DFT results

Q: What does transition-state theory on rev-vdW-DF2//r2SCAN+rVV10 give for the reaction [CH2O3S]H* + RuO4 → [CH2O3S]ORuO2(OH)* at a full inhibitor layer of methanesulfonic acid (bound by MeSO3H → CH3SO3* + ½ H2; 5.6 per nm²) on bare TiN(100) (1.78 nm² cell, gas at 10 Pa) (remark: not checked against measurements; an unconfirmed saddle; its electronic state is in doubt; the adsorbed precursor is ionized, so this holds only at about one per cell; with estimated vibrations)?
A: The log10 of the net rate per site in s⁻¹ at 150 °C, ignoring competing reactions is -13.0, the log10 of the net rate per site in s⁻¹ at 250 °C, ignoring competing reactions is -10.6 and the log10 of the net rate per site in s⁻¹ at 350 °C, ignoring competing reactions is -9.1.

Task: estimate the transition-state theory on optB88-vdW//r2SCAN+rVV10 result for the reaction O-H* + InCp → O-In* + CpH (InCp = (cyclopentadienyl)indium) at a full inhibitor layer of (dimethylamino)trimethylsilane (bound by SiMe3(NMe2) + H* → SiC3H9* + C2H7N; 2.5 per nm²) on a-HfO$_2$ with an OH site density of 6.7 sites/nm² (1.19 nm² surface unit cell, gas-phase pressure of 10 Pa) (remark: not checked against measurements; one patch of a glass that a learned potential made; with estimated vibrations).
Answer: log10 of the net rate per site in s⁻¹ at 150 °C, ignoring competing reactions -2.9, log10 of the net rate per site in s⁻¹ at 250 °C, ignoring competing reactions -2.3 and log10 of the net rate per site in s⁻¹ at 350 °C, ignoring competing reactions -1.8

Q: What does transition-state theory on rev-vdW-DF2//r2SCAN+rVV10 give for the reaction Ru(tmm)(CO)3 → Ru(tmm)(CO)2* + CO* (Ru(tmm)(CO)3 = tricarbonyl(trimethylenemethane)ruthenium) at a full inhibitor layer of isopropanol (bound by iPrOH → C3H7O* + ½ H2; 3.4 per nm²) on clean copper (111) surface (1.48 nm² surface unit cell, gas-phase pressure of 10 Pa) (remark: not checked against measurements; from a constrained structure, not a true saddle; the inhibitors move aside, over an unknown barrier; the product can fall back, so it assumes a further step that takes 1 s; the top may be a constrained point on the way into the layer; with estimated vibrations)?
A: The log10 of the net rate per site in s⁻¹ at 150 °C, ignoring competing reactions is -23.9, the log10 of the net rate per site in s⁻¹ at 250 °C, ignoring competing reactions is -21.8 and the log10 of the net rate per site in s⁻¹ at 350 °C, ignoring competing reactions is -20.4.

Q: What does transition-state theory on HSE06-D3(BJ)//r2SCAN+rVV10 give for the reaction Ru(tmm)(CO)3 → Ru(tmm)(CO)2* + CO (Ru(tmm)(CO)3 = tricarbonyl(trimethylenemethane)ruthenium) at a full inhibitor layer of 1,3-diisopropylimidazol-2-ylidene (bound by IiPr + H* → C9H17N2*; 0.7 per nm²) on methylated amorphous SiO2 (a model of SiOCH), with 2.8 Si-CH3 and 1.4 OH per nm² (1.45 nm² cell, gas at 10 Pa) (remark: not checked against measurements; from a constrained structure, not a true saddle; one patch of a glass that a learned potential made; the slab may have a lower form; with estimated vibrations)?
A: The log10 of the net rate per site in s⁻¹ at 150 °C, ignoring competing reactions is -27.4, the log10 of the net rate per site in s⁻¹ at 250 °C, ignoring competing reactions is -22.3 and the log10 of the net rate per site in s⁻¹ at 350 °C, ignoring competing reactions is -18.8.

Task: estimate the transition-state theory on rev-vdW-DF2//r2SCAN+rVV10 result for the reaction MoCl5 → MoCl4* + Cl* at a full inhibitor layer of (3-aminopropyl)triethoxysilane (bound by APTES → SiC7H18NO2* + C2H5O*; 1.3 per nm²), less one molecule per cell, on clean tungsten (110) surface (1.48 nm² surface unit cell, gas-phase pressure of 10 Pa) (remark: not checked against measurements; its electronic state is in doubt; other bonds change too; the product can fall back, so it assumes a further step that takes 1 s; with estimated vibrations).
Answer: log10 of the net rate per site in s⁻¹ at 250 °C, ignoring competing reactions 3.8, log10 of the net rate per site in s⁻¹ at 400 °C, ignoring competing reactions 3.3 and log10 of the net rate per site in s⁻¹ at 550 °C, ignoring competing reactions 2.9

Q: What does transition-state theory on r2SCAN+rVV10 give for the reaction MoO2Cl2 → MoO2Cl* + Cl* at a full inhibitor layer of aniline (bound by aniline → C6H6N* + ½ H2; 3.3 per nm²), less one molecule per cell, on clean ruthenium (10$\bar{1}$0) surface (0.92 nm² surface unit cell, gas-phase pressure of 10 Pa) (remark: not checked against measurements; from a constrained structure, not a true saddle; r2SCAN+rVV10's magnetism here may be an artefact; the product can fall back, so it assumes a further step that takes 1 s; with estimated vibrations)?
A: The log10 of the net rate per site in s⁻¹ at 250 °C, ignoring competing reactions is -4.8, the log10 of the net rate per site in s⁻¹ at 400 °C, ignoring competing reactions is -3.7 and the log10 of the net rate per site in s⁻¹ at 550 °C, ignoring competing reactions is -3.1.